## polar orthorhombic (Pca21) ZrO2 with Sr on 3.12% of the cation sites and compensating vacancies on 1.56% of the O sites, (001) film at +3% biaxial strain, one quasi-random Zr31SrO63 cell
r2SCAN+rVV10 results
mean Bader charge of Sr: 1.60 e
mean Bader charge of Zr: 2.69 e
mean Bader charge of O: -1.35 e

## monoclinic (P21/c) HfO2 with Sr on 3.12% of the cation sites and compensating vacancies on 1.56% of the O sites, clamped to the polar phase's (111) plane at +3% biaxial strain, in its own lowest orientation, one quasi-random Hf31SrO63 cell
r2SCAN+rVV10 results
mean Bader charge of Sr: 1.59 e
mean Bader charge of Hf: 2.72 e
mean Bader charge of O: -1.36 e